Relaxed structures from a DFT study of Sc on Si's site at the Si core of the basal 90° Shockley partial in SiC (P63mc)

They can include metastable forms and reference structures, such as a clean host or a free molecule. Learned potentials proposed many of the starting structures, and made any amorphous part.

The defect in the dipole's cell (C448ScSi447, net moment 1 μB), relaxed in r2SCAN:
896
Lattice="19.5527 -20.1928 -1.5565 17.7566 20.1928 1.5522 0 0 12.3107" pbc="T T T"
Si 8.975 -2.385 -0.185
C 8.89 -5.502 -0.063
C 17.577 -17.966 -0.01
Si 19.366 -17.343 -0.006
C 19.453 -15.45 -0.008
Si 15.936 -14.798 -0.009
Si 21.24 -14.825 -0.01
C 15.969 -12.906 -0.009
C 21.282 -12.921 -0.012
Si 14.205 -12.275 -0.011
Si 19.51 -12.29 -0.011
Si 24.852 -12.31 -0.019
C 14.204 -10.401 -0.012
C 19.52 -10.397 -0.011
C 24.865 -10.398 -0.014
Si 12.429 -9.789 -0.015
Si 17.741 -9.767 -0.011
Si 23.084 -9.756 -0.012
Si 28.433 -9.761 -0.017
C 12.412 -7.915 -0.02
C 17.72 -7.874 -0.01
C 23.077 -7.844 -0.01
C 28.443 -7.83 -0.011
Si 8.883 -7.351 -0.036
Si 14.171 -7.282 -0.012
Si 19.489 -7.243 -0.009
Si 24.86 -7.198 -0.009
Si 30.237 -7.206 -0.017
C 14.131 -5.405 -0.009
C 19.436 -5.352 -0.007
C 24.834 -5.283 -0.004
C 30.265 -5.288 -0.018
Si 10.645 -4.886 -0.019
Si 5.409 -4.811 -0.021
Si 15.875 -4.748 -0.006
Si 21.201 -4.709 -0.008
Si 32.094 -4.701 -0.009
Si 26.624 -4.612 0.022
C 10.654 -3.055 -0.009
C 5.491 -2.925 -0.018
C 15.775 -2.857 0.002
C 21.085 -2.813 -0.008
C 32.189 -2.81 -0.009
Si 13.99 -2.254 0.004
Si 3.79 -2.237 0.012
Si 19.264 -2.199 -0.003
Si 24.65 -2.123 0.006
Si 30.422 -2.119 0.026
C 13.786 -0.366 0.028
C 19.051 -0.314 0.002
C 36.009 -0.305 -0.002
C 26.577 -2.66 0.067
C 4.055 -0.345 0.073
C 30.743 -0.29 0.085
Si 5.932 0.244 0.124
Si 11.992 0.229 0.072
Si 27.189 0.564 0.365
Si 9.406 0.205 1.202
C 8.073 -3.026 1.363
Si 25.088 0.535 1.401
C 8.967 2.096 1.414
C 20.231 -17.98 1.537
C 22.118 -15.466 1.531
C 16.805 -15.433 1.53
Si 23.918 -14.851 1.523
Si 18.582 -14.81 1.529
C 13.324 -12.879 1.529
C 18.622 -12.913 1.528
C 23.952 -12.939 1.522
Si 16.855 -12.282 1.528
Si 22.177 -12.296 1.526
C 11.549 -10.406 1.525
C 16.859 -10.398 1.527
C 22.19 -10.394 1.527
C 27.54 -10.409 1.522
Si 9.773 -9.803 1.521
Si 15.084 -9.776 1.527
Si 20.407 -9.763 1.528
Si 25.76 -9.755 1.525
C 9.765 -7.939 1.51
C 15.063 -7.892 1.526
C 20.392 -7.862 1.53
C 25.762 -7.832 1.529
Si 11.53 -7.323 1.525
Si 16.824 -7.257 1.529
Si 22.168 -7.227 1.53
Si 27.549 -7.188 1.531
C 6.257 -5.454 1.516
C 11.51 -5.462 1.529
C 16.773 -5.371 1.532
C 22.121 -5.33 1.531
C 27.557 -5.266 1.54
Si 8.03 -4.875 1.457
Si 13.242 -4.786 1.53
Si 18.527 -4.727 1.533
Si 23.894 -4.677 1.532
Si 29.387 -4.661 1.539
C 2.89 -2.871 1.543
C 13.168 -2.896 1.542
C 18.414 -2.833 1.536
C 23.782 -2.78 1.532
C 29.457 -2.771 1.549
Si 6.373 -2.357 1.527
Si 11.397 -2.31 1.526
Si 16.611 -2.217 1.543
Si 21.942 -2.177 1.531
Si 33.13 -2.172 1.535
C 21.705 -0.293 1.526
C 33.387 -0.283 1.524
Si 19.898 0.328 1.538
Si 35.171 0.333 1.537
C 19.728 2.22 1.54
C 24.917 2.384 1.544
Si 5.18 2.797 1.546
Si 10.752 2.757 1.516
Si 16.154 2.821 1.546
Si 21.47 2.865 1.536
Si 31.857 2.89 1.548
C 5.247 4.698 1.536
C 10.687 4.66 1.531
C 16.068 4.712 1.542
C 21.397 4.749 1.541
C 31.919 4.779 1.546
Si 7.055 5.308 1.509
Si 12.469 5.315 1.539
Si 17.838 5.355 1.542
Si 23.146 5.406 1.545
Si 28.426 5.469 1.548
C 7.077 7.23 1.527
C 12.443 7.226 1.541
C 17.798 7.25 1.542
C 23.118 7.284 1.543
C 28.423 7.331 1.544
Si 10.654 7.853 1.538
Si 16.013 7.869 1.542
Si 21.341 7.889 1.542
Si 26.65 7.922 1.544
C 10.658 9.772 1.542
C 16.007 9.763 1.544
C 21.329 9.766 1.541
C 26.643 9.781 1.536
Si 14.23 10.4 1.544
Si 19.558 10.397 1.543
Si 24.867 10.387 1.538
C 14.253 12.305 1.548
C 19.572 12.287 1.545
C 24.866 12.253 1.534
Si 16.041 12.928 1.547
Si 21.347 12.9 1.542
C 21.39 14.781 1.544
Si 27.674 -2.089 1.598
C 11.156 -0.421 1.593
C 1.345 -0.317 1.554
C 16.393 -0.331 1.561
Si 3.151 0.303 1.57
Si 14.571 0.285 1.585
Si 29.967 0.385 1.567
C 3.352 2.194 1.553
C 14.383 2.178 1.551
C 30.083 2.289 1.567
Si 26.664 3.006 1.592
C 26.663 4.856 1.566
C 16.098 14.821 1.551
Si 17.893 15.45 1.551
C 18.007 17.345 1.558
Si 16.258 17.994 1.556
C 28.173 -0.234 1.723
C 6.745 -0.521 1.76
C 8.278 -0.526 2.473
Si 8.809 -2.356 2.906
Si 8.883 -7.337 3.044
C 8.879 -5.478 3.02
Si 10.618 -4.83 3.049
Si 24.687 -2.12 3.042
C 24.413 -0.236 2.997
Si 22.559 0.361 3.047
Si 7.94 2.719 2.973
C 7.953 4.642 3.027
C 17.575 -17.965 3.071
Si 19.365 -17.342 3.073
C 19.451 -15.448 3.07
Si 15.948 -14.782 3.069
Si 21.239 -14.823 3.068
C 15.976 -12.897 3.068
C 21.281 -12.921 3.065
Si 14.208 -12.276 3.068
Si 19.509 -12.289 3.068
Si 24.854 -12.313 3.058
C 14.206 -10.403 3.067
C 19.519 -10.396 3.068
C 24.866 -10.4 3.064
Si 12.432 -9.792 3.064
Si 17.741 -9.768 3.068
Si 23.084 -9.758 3.066
Si 28.433 -9.761 3.063
C 12.418 -7.924 3.059
C 17.72 -7.874 3.068
C 23.077 -7.846 3.068
C 28.443 -7.831 3.071
Si 14.174 -7.283 3.063
Si 19.489 -7.243 3.069
Si 24.859 -7.201 3.068
Si 30.237 -7.209 3.076
C 14.134 -5.406 3.065
C 19.437 -5.352 3.071
C 24.833 -5.289 3.068
C 30.266 -5.294 3.087
Si 5.409 -4.816 3.065
Si 15.875 -4.747 3.071
Si 21.201 -4.708 3.07
Si 32.092 -4.698 3.076
Si 26.624 -4.623 3.068
C 5.497 -2.939 3.074
C 10.576 -2.935 3.057
C 15.771 -2.853 3.079
C 21.086 -2.814 3.071
C 32.187 -2.804 3.084
C 26.574 -2.69 3.062
Si 3.785 -2.247 3.083
Si 13.98 -2.248 3.086
Si 19.267 -2.2 3.075
Si 30.42 -2.109 3.084
C 13.7 -0.366 3.141
C 3.972 -0.349 3.113
C 19.058 -0.315 3.075
C 36.013 -0.303 3.087
C 30.827 -0.247 3.068
Si 5.765 0.241 3.148
Si 0.508 0.32 3.1
Si 17.252 0.311 3.087
Si 32.575 0.357 3.068
C 6.067 2.132 3.069
C 11.662 2.12 3.087
C 17.073 2.204 3.082
C 22.356 2.247 3.077
C 32.711 2.254 3.083
C 27.526 2.386 3.133
Si 2.485 2.83 3.095
Si 13.453 2.782 3.09
Si 18.827 2.843 3.078
Si 24.07 2.932 3.094
Si 34.485 2.869 3.081
Si 29.281 3.007 3.091
C 13.377 4.681 3.08
C 18.742 4.729 3.079
C 24.03 4.803 3.093
C 29.297 4.859 3.083
Si 9.758 5.279 3.065
Si 15.157 5.335 3.082
Si 20.5 5.374 3.079
Si 31.07 5.438 3.082
Si 25.779 5.455 3.097
C 9.757 7.208 3.075
C 15.122 7.238 3.082
C 20.463 7.262 3.08
C 25.767 7.319 3.085
Si 7.977 7.862 3.069
Si 13.333 7.859 3.082
Si 18.683 7.878 3.08
Si 23.992 7.908 3.081
Si 29.31 7.924 3.081
C 13.332 9.765 3.083
C 18.672 9.765 3.081
C 23.982 9.774 3.077
Si 11.554 10.418 3.081
Si 16.899 10.398 3.083
Si 22.21 10.393 3.08
C 11.57 12.341 3.085
C 16.92 12.296 3.085
C 22.217 12.272 3.08
Si 13.37 12.947 3.087
Si 18.7 12.918 3.085
Si 23.99 12.871 3.073
C 13.417 14.843 3.09
C 18.755 14.807 3.088
Si 20.54 15.428 3.086
Si 15.227 15.465 3.091
C 15.338 17.361 3.096
Si 18.913 17.979 3.098
Si 11.821 0.22 3.188
Si 27.884 0.576 3.418
Si 8.339 0.214 4.294
C 8.058 -3.005 4.497
Si 29.973 0.55 4.49
C 8.795 2.082 4.504
C 20.227 -17.979 4.613
Si 22.034 -17.36 4.614
C 22.116 -15.464 4.606
C 16.802 -15.435 4.609
Si 23.916 -14.85 4.598
Si 18.58 -14.811 4.61
C 13.321 -12.887 4.607
C 18.621 -12.914 4.607
C 23.952 -12.939 4.598
Si 16.855 -12.283 4.609
Si 22.176 -12.297 4.603
C 11.55 -10.406 4.602
C 16.859 -10.398 4.607
C 22.19 -10.395 4.605
C 27.539 -10.41 4.599
Si 9.773 -9.804 4.596
Si 15.084 -9.775 4.606
Si 20.408 -9.762 4.606
Si 25.76 -9.756 4.603
C 9.766 -7.942 4.583
C 15.062 -7.891 4.604
C 20.393 -7.86 4.607
C 25.761 -7.831 4.607
Si 11.529 -7.321 4.589
Si 16.824 -7.257 4.607
Si 22.17 -7.224 4.607
Si 27.545 -7.182 4.61
C 6.258 -5.46 4.598
C 11.508 -5.457 4.582
C 16.773 -5.371 4.609
C 22.127 -5.324 4.608
C 27.536 -5.248 4.619
Si 8.021 -4.866 4.556
Si 13.249 -4.797 4.604
Si 18.527 -4.727 4.61
Si 23.905 -4.668 4.606
Si 29.342 -4.608 4.61
C 2.893 -2.865 4.624
C 13.183 -2.917 4.614
C 18.413 -2.834 4.613
C 23.815 -2.762 4.6
C 29.338 -2.634 4.608
Si 11.416 -2.364 4.627
Si 6.377 -2.298 4.61
Si 16.613 -2.218 4.617
Si 21.956 -2.173 4.605
Si 33.133 -2.174 4.616
C 1.361 -0.317 4.649
C 16.408 -0.331 4.624
C 21.717 -0.291 4.589
C 33.372 -0.284 4.622
Si 14.597 0.287 4.64
Si 19.903 0.328 4.607
Si 35.165 0.336 4.626
Si 25.116 0.393 4.598
C 3.366 2.189 4.638
C 14.399 2.18 4.623
C 19.723 2.22 4.616
C 24.956 2.29 4.624
C 30.138 2.401 4.621
Si 10.682 2.684 4.599
Si 5.2 2.782 4.63
Si 16.162 2.824 4.621
Si 21.464 2.865 4.615
Si 31.893 2.937 4.621
C 10.654 4.619 4.611
C 5.254 4.688 4.617
C 16.073 4.713 4.619
C 21.393 4.75 4.618
C 26.658 4.846 4.637
C 31.939 4.811 4.62
Si 7.062 5.294 4.589
Si 12.452 5.295 4.616
Si 17.841 5.356 4.619
Si 23.138 5.419 4.621
Si 28.425 5.457 4.627
C 7.079 7.222 4.604
C 12.435 7.215 4.618
C 17.8 7.251 4.619
C 23.113 7.293 4.619
C 28.424 7.324 4.622
Si 10.652 7.854 4.615
Si 16.014 7.869 4.62
Si 21.338 7.892 4.619
Si 26.65 7.923 4.62
C 10.658 9.772 4.619
C 16.008 9.764 4.621
C 21.326 9.768 4.619
C 26.643 9.781 4.613
Si 14.23 10.402 4.622
Si 19.556 10.397 4.621
Si 24.868 10.389 4.615
C 14.253 12.308 4.625
C 19.571 12.287 4.623
C 24.867 12.258 4.611
Si 16.042 12.929 4.625
Si 21.346 12.9 4.62
C 16.098 14.822 4.629
C 21.389 14.78 4.622
Si 17.894 15.451 4.629
C 18.009 17.348 4.636
Si 16.259 17.995 4.636
Si 27.387 -2.073 4.653
C 6.594 -0.402 4.69
C 26.885 -0.238 4.741
Si 3.179 0.298 4.671
Si 26.663 2.99 4.65
C 11.026 -0.534 4.837
C 9.484 -0.554 5.513
Si 8.975 -2.385 5.971
C 19.45 -15.451 6.148
Si 15.934 -14.799 6.147
Si 21.239 -14.826 6.147
C 15.968 -12.907 6.145
C 21.281 -12.922 6.144
Si 14.204 -12.277 6.146
Si 19.509 -12.29 6.146
Si 24.851 -12.311 6.136
C 14.204 -10.402 6.144
C 19.52 -10.397 6.145
C 24.865 -10.399 6.141
Si 12.429 -9.789 6.141
Si 17.741 -9.767 6.146
Si 23.083 -9.758 6.144
Si 28.433 -9.762 6.139
C 12.412 -7.915 6.136
C 17.721 -7.873 6.146
C 23.076 -7.846 6.146
C 28.442 -7.833 6.145
Si 8.883 -7.351 6.12
Si 14.171 -7.282 6.143
Si 19.49 -7.242 6.146
Si 24.857 -7.202 6.146
Si 30.236 -7.209 6.138
C 8.89 -5.502 6.092
C 14.131 -5.405 6.147
C 19.437 -5.351 6.148
C 24.829 -5.289 6.15
C 30.262 -5.293 6.135
Si 10.645 -4.886 6.136
Si 5.409 -4.811 6.135
Si 15.875 -4.749 6.149
Si 21.202 -4.707 6.146
Si 32.083 -4.69 6.146
C 10.654 -3.055 6.147
C 5.492 -2.925 6.138
C 21.088 -2.811 6.144
C 32.164 -2.785 6.144
Si 19.267 -2.199 6.15
Si 30.379 -2.102 6.128
C 24.28 -0.252 6.14
C 30.647 -0.212 6.076
Si 22.514 0.353 6.146
Si 32.498 0.369 6.135
C 11.689 2.121 6.142
Si 7.952 2.723 6.092
Si 24.063 2.938 6.148
C 7.957 4.645 6.126
Si 9.758 5.282 6.145
Si 7.977 7.862 6.146
C 17.569 -17.966 6.15
Si 19.362 -17.345 6.152
Si 26.618 -4.626 6.176
C 15.775 -2.857 6.156
C 26.563 -2.694 6.223
Si 13.99 -2.254 6.159
Si 3.791 -2.237 6.168
Si 24.651 -2.116 6.169
C 13.786 -0.366 6.183
C 4.056 -0.345 6.23
C 19.059 -0.313 6.152
C 36.008 -0.303 6.163
Si 11.992 0.229 6.226
Si 0.496 0.322 6.175
Si 17.243 0.311 6.165
C 6.098 2.141 6.185
C 17.069 2.203 6.162
C 22.348 2.246 6.152
C 32.697 2.256 6.159
C 27.51 2.375 6.196
Si 13.466 2.794 6.153
Si 18.826 2.841 6.158
Si 34.478 2.866 6.163
Si 29.274 2.961 6.169
C 13.382 4.687 6.155
C 18.741 4.728 6.158
C 24.026 4.807 6.151
C 29.29 4.83 6.165
Si 15.16 5.338 6.156
Si 20.5 5.373 6.158
Si 31.063 5.428 6.161
Si 25.776 5.462 6.164
C 9.758 7.21 6.152
C 15.124 7.239 6.158
C 20.463 7.262 6.158
C 25.766 7.323 6.159
Si 13.334 7.858 6.156
Si 18.683 7.878 6.159
Si 23.991 7.91 6.158
Si 29.31 7.925 6.158
C 13.334 9.763 6.158
C 18.672 9.765 6.16
C 23.982 9.775 6.155
Si 11.556 10.412 6.159
Si 16.898 10.398 6.161
Si 22.21 10.393 6.157
C 11.576 12.329 6.163
C 16.919 12.296 6.164
C 22.217 12.272 6.158
Si 13.371 12.947 6.165
Si 18.7 12.919 6.163
Si 23.991 12.868 6.152
C 13.42 14.846 6.17
C 18.755 14.808 6.166
Si 20.54 15.431 6.165
Si 15.228 15.465 6.169
C 15.339 17.362 6.174
Si 18.915 17.98 6.179
Si 5.932 0.244 6.28
Si 27.207 0.554 6.407
Si 9.406 0.205 7.358
C 8.073 -3.026 7.519
Si 8.03 -4.875 7.613
C 8.967 2.096 7.569
C 20.227 -17.981 7.693
Si 22.035 -17.364 7.695
C 22.117 -15.467 7.687
C 16.798 -15.438 7.686
Si 23.917 -14.852 7.678
Si 18.576 -14.813 7.686
C 13.322 -12.888 7.684
C 18.62 -12.915 7.684
C 23.952 -12.939 7.677
Si 16.853 -12.285 7.684
Si 22.176 -12.297 7.682
C 11.549 -10.408 7.681
C 16.858 -10.4 7.683
C 22.19 -10.395 7.683
C 27.539 -10.409 7.678
Si 9.773 -9.805 7.677
Si 15.083 -9.777 7.683
Si 20.407 -9.764 7.684
Si 25.76 -9.756 7.68
C 9.765 -7.94 7.666
C 15.063 -7.893 7.681
C 20.391 -7.863 7.685
C 25.761 -7.833 7.684
Si 11.53 -7.324 7.681
Si 16.824 -7.257 7.684
Si 22.167 -7.228 7.685
Si 27.548 -7.191 7.688
C 6.257 -5.455 7.671
C 11.51 -5.463 7.684
C 16.773 -5.371 7.687
C 22.119 -5.332 7.686
C 27.554 -5.27 7.696
Si 13.242 -4.786 7.685
Si 18.527 -4.727 7.687
Si 23.892 -4.679 7.686
Si 29.384 -4.663 7.685
C 2.89 -2.87 7.699
C 13.169 -2.896 7.697
C 18.414 -2.833 7.69
C 23.776 -2.785 7.687
C 29.448 -2.772 7.681
Si 6.373 -2.357 7.683
Si 11.397 -2.31 7.682
Si 16.611 -2.217 7.697
Si 21.938 -2.175 7.688
Si 33.115 -2.168 7.691
Si 27.662 -2.111 7.716
C 11.156 -0.421 7.748
C 1.345 -0.317 7.712
C 16.394 -0.331 7.713
C 21.691 -0.293 7.687
C 33.341 -0.277 7.682
Si 3.151 0.302 7.727
Si 14.571 0.285 7.738
Si 19.893 0.328 7.694
Si 35.146 0.335 7.694
Si 29.934 0.393 7.676
Si 25.118 0.549 7.65
C 3.351 2.194 7.71
C 14.383 2.178 7.705
C 19.725 2.22 7.697
C 30.077 2.287 7.7
C 24.911 2.401 7.699
Si 5.18 2.796 7.701
Si 10.752 2.757 7.671
Si 16.154 2.821 7.701
Si 21.468 2.865 7.694
Si 31.851 2.89 7.702
Si 26.649 3.044 7.712
C 5.247 4.697 7.692
C 10.687 4.66 7.686
C 16.068 4.712 7.697
C 21.396 4.75 7.698
C 31.916 4.778 7.699
C 26.659 4.879 7.707
Si 7.055 5.307 7.665
Si 12.469 5.315 7.695
Si 17.838 5.355 7.697
Si 23.145 5.408 7.7
Si 28.429 5.467 7.7
C 7.076 7.23 7.682
C 12.443 7.225 7.696
C 17.798 7.25 7.697
C 23.118 7.286 7.698
C 28.425 7.33 7.696
Si 10.654 7.853 7.693
Si 16.013 7.869 7.698
Si 21.341 7.889 7.697
Si 26.651 7.921 7.698
C 10.658 9.771 7.697
C 16.007 9.763 7.699
C 21.328 9.766 7.697
C 26.643 9.781 7.691
Si 14.23 10.401 7.699
Si 19.558 10.397 7.698
Si 24.867 10.387 7.693
C 14.252 12.306 7.703
C 19.572 12.287 7.7
C 24.866 12.253 7.69
Si 16.041 12.929 7.703
Si 21.347 12.9 7.698
C 16.097 14.823 7.707
C 21.39 14.781 7.699
Si 17.893 15.45 7.707
C 18.006 17.346 7.714
Si 16.257 17.995 7.714
C 28.178 -0.254 7.76
C 6.746 -0.522 7.915
C 8.278 -0.526 8.628
Si 8.809 -2.356 9.062
C 30.76 -0.291 9.129
Si 27.226 0.593 9.109
Si 7.941 2.719 9.128
C 17.565 -17.968 9.226
Si 19.357 -17.345 9.228
C 19.447 -15.451 9.225
Si 15.937 -14.793 9.225
Si 21.236 -14.825 9.223
C 15.972 -12.903 9.224
C 21.28 -12.922 9.221
Si 14.206 -12.28 9.224
Si 19.508 -12.291 9.223
Si 24.853 -12.313 9.214
C 14.206 -10.405 9.222
C 19.519 -10.397 9.223
C 24.867 -10.399 9.219
Si 12.432 -9.794 9.219
Si 17.74 -9.769 9.223
Si 23.084 -9.758 9.221
Si 28.433 -9.761 9.219
C 12.418 -7.925 9.214
C 17.72 -7.875 9.223
C 23.077 -7.845 9.223
C 28.442 -7.83 9.228
Si 8.883 -7.338 9.2
Si 14.174 -7.284 9.218
Si 19.488 -7.243 9.224
Si 24.859 -7.201 9.223
Si 30.236 -7.206 9.232
C 8.879 -5.478 9.175
C 14.134 -5.406 9.22
C 19.435 -5.353 9.226
C 24.833 -5.287 9.223
C 30.263 -5.287 9.241
Si 5.41 -4.817 9.221
Si 10.618 -4.83 9.205
Si 15.875 -4.747 9.226
Si 21.199 -4.71 9.225
Si 32.092 -4.701 9.232
Si 26.622 -4.619 9.222
C 5.497 -2.939 9.229
C 10.576 -2.936 9.212
C 15.772 -2.853 9.233
C 21.081 -2.816 9.226
C 32.187 -2.812 9.239
C 26.574 -2.672 9.215
Si 3.786 -2.247 9.238
Si 13.98 -2.248 9.241
Si 19.263 -2.199 9.23
Si 24.661 -2.127 9.204
Si 30.425 -2.115 9.201
C 19.047 -0.315 9.229
C 24.338 -0.26 9.195
C 35.998 -0.304 9.238
Si 17.247 0.311 9.241
Si 22.524 0.352 9.22
Si 32.493 0.355 9.236
C 6.067 2.131 9.224
C 11.662 2.12 9.242
C 17.071 2.204 9.237
C 22.353 2.244 9.237
C 32.685 2.248 9.24
C 27.511 2.404 9.248
Si 13.453 2.782 9.245
Si 18.825 2.843 9.234
Si 24.068 2.936 9.247
Si 34.464 2.862 9.24
C 7.953 4.642 9.182
C 13.377 4.681 9.236
C 18.741 4.73 9.235
C 29.289 4.839 9.23
Si 9.758 5.279 9.22
Si 15.157 5.335 9.237
Si 20.5 5.375 9.235
Si 31.063 5.425 9.241
C 9.757 7.208 9.23
C 15.122 7.238 9.237
C 20.463 7.263 9.236
C 25.768 7.317 9.242
Si 7.977 7.862 9.225
Si 13.333 7.859 9.237
Si 18.683 7.878 9.236
Si 23.993 7.908 9.238
Si 29.311 7.92 9.237
C 13.332 9.765 9.238
C 18.672 9.765 9.237
C 23.983 9.773 9.233
Si 11.553 10.418 9.237
Si 16.899 10.399 9.238
Si 22.21 10.393 9.235
C 11.569 12.342 9.241
C 16.92 12.296 9.241
C 22.217 12.272 9.235
Si 13.368 12.949 9.24
Si 18.7 12.918 9.24
Si 23.99 12.87 9.229
C 13.413 14.848 9.242
C 18.755 14.808 9.244
Si 20.539 15.428 9.241
Si 15.223 15.468 9.245
C 15.327 17.366 9.248
C 13.701 -0.366 9.295
C 3.973 -0.349 9.268
Si 5.766 0.241 9.303
Si 11.821 0.22 9.343
Si 0.499 0.32 9.254
Si 29.284 2.968 9.25
C 24.029 4.805 9.251
Si 25.781 5.454 9.253
Si 18.912 17.98 9.253
Si 8.34 0.214 10.45
C 9.766 -7.942 10.738
Si 11.529 -7.321 10.744
C 11.508 -5.457 10.737
Si 8.021 -4.866 10.711
C 8.058 -3.005 10.652
C 21.677 -0.296 10.749
Si 25.13 0.399 10.747
C 8.796 2.082 10.659
Si 7.062 5.294 10.744
C 20.227 -17.979 10.765
Si 22.033 -17.36 10.768
C 22.116 -15.465 10.76
C 16.799 -15.438 10.764
Si 23.916 -14.85 10.753
Si 18.578 -14.813 10.764
C 13.321 -12.889 10.763
C 18.62 -12.915 10.762
C 23.952 -12.938 10.753
Si 16.853 -12.285 10.762
Si 22.176 -12.296 10.758
C 11.549 -10.409 10.757
C 16.858 -10.399 10.762
C 22.19 -10.395 10.76
C 27.539 -10.41 10.754
Si 9.774 -9.805 10.752
Si 15.083 -9.776 10.76
Si 20.408 -9.763 10.761
Si 25.761 -9.754 10.758
C 15.062 -7.891 10.759
C 20.393 -7.861 10.763
C 25.763 -7.828 10.762
Si 16.824 -7.257 10.762
Si 22.169 -7.225 10.762
Si 27.546 -7.177 10.766
C 6.258 -5.461 10.753
C 16.772 -5.371 10.765
C 22.125 -5.327 10.764
C 27.539 -5.234 10.774
Si 13.249 -4.798 10.759
Si 18.526 -4.727 10.766
Si 23.902 -4.674 10.763
Si 29.348 -4.6 10.768
C 2.892 -2.865 10.778
C 13.183 -2.917 10.769
C 18.412 -2.834 10.769
C 23.805 -2.775 10.759
C 29.356 -2.607 10.771
Si 11.416 -2.364 10.782
Si 6.377 -2.298 10.765
Si 16.612 -2.217 10.773
Si 21.945 -2.175 10.761
Si 33.129 -2.177 10.77
Si 27.413 -2.073 10.8
C 6.595 -0.402 10.845
C 1.36 -0.318 10.8
C 16.406 -0.331 10.78
C 33.346 -0.288 10.771
Si 3.178 0.298 10.825
Si 14.596 0.287 10.796
Si 19.883 0.327 10.765
Sc 29.526 0.295 10.768
Si 35.145 0.333 10.776
C 3.366 2.188 10.792
C 14.398 2.18 10.779
C 19.72 2.22 10.773
C 24.965 2.286 10.777
C 30.087 2.388 10.786
Si 10.683 2.684 10.755
Si 5.2 2.782 10.785
Si 16.161 2.824 10.776
Si 21.462 2.866 10.771
Si 31.838 2.9 10.78
Si 26.673 2.982 10.81
C 10.654 4.619 10.766
C 5.254 4.687 10.772
C 16.072 4.713 10.775
C 21.393 4.751 10.774
C 26.664 4.837 10.792
C 31.929 4.792 10.778
Si 12.452 5.295 10.772
Si 17.84 5.356 10.774
Si 23.139 5.419 10.778
Si 28.432 5.446 10.783
C 7.079 7.222 10.76
C 12.435 7.215 10.773
C 17.799 7.251 10.775
C 23.114 7.292 10.776
C 28.425 7.316 10.776
Si 10.652 7.854 10.77
Si 16.014 7.87 10.775
Si 21.339 7.892 10.775
Si 26.653 7.918 10.778
C 10.657 9.772 10.774
C 16.007 9.764 10.776
C 21.327 9.768 10.774
C 26.644 9.777 10.769
Si 14.23 10.403 10.776
Si 19.557 10.397 10.776
Si 24.869 10.387 10.771
C 14.253 12.308 10.778
C 19.571 12.286 10.778
C 24.867 12.257 10.767
Si 16.041 12.93 10.779
Si 21.346 12.899 10.776
C 16.097 14.824 10.782
C 21.389 14.779 10.778
Si 17.892 15.451 10.783
C 18.005 17.349 10.79
Si 16.253 17.995 10.789
C 27.077 -0.184 10.862
C 11.026 -0.534 10.992
C 9.484 -0.554 11.669
Si 7.952 2.723 12.247
C 24.264 -0.264 12.25
Si 0.496 0.321 12.325
Si 17.239 0.311 12.324
Si 22.499 0.351 12.278
Si 32.495 0.355 12.306
C 6.098 2.141 12.34
C 11.689 2.121 12.298
C 17.068 2.203 12.318
C 22.352 2.245 12.303
C 32.687 2.247 12.317
Si 13.465 2.794 12.309
Si 18.824 2.841 12.314
Si 24.069 2.936 12.305
Si 34.467 2.861 12.317
Si 29.279 2.957 12.328
C 7.957 4.645 12.281
C 13.382 4.688 12.311
C 18.741 4.729 12.314
C 24.03 4.803 12.308
C 29.288 4.833 12.333
Si 9.758 5.282 12.3
Si 15.16 5.338 12.312
Si 20.5 5.374 12.313
Si 25.784 5.447 12.327
Si 31.061 5.423 12.316
C 9.758 7.21 12.307
C 15.124 7.239 12.313
C 20.463 7.262 12.314
C 25.769 7.313 12.317
Si 7.977 7.862 12.302
Si 13.334 7.858 12.311
Si 18.682 7.878 12.314
Si 23.994 7.906 12.314
Si 29.31 7.921 12.314
C 13.334 9.763 12.313
C 18.672 9.765 12.315
C 23.983 9.772 12.31
Si 11.555 10.413 12.314
Si 16.898 10.398 12.316
Si 22.211 10.392 12.313
C 11.575 12.33 12.318
C 16.919 12.296 12.318
C 22.217 12.271 12.313
Si 13.372 12.943 12.319
Si 18.7 12.919 12.317
Si 23.991 12.868 12.307
C 13.422 14.838 12.323
C 18.754 14.809 12.321
Si 20.54 15.431 12.319
Si 15.227 15.464 12.323
C 15.337 17.361 12.328
Si 18.913 17.98 12.333
C 27.515 2.372 12.37
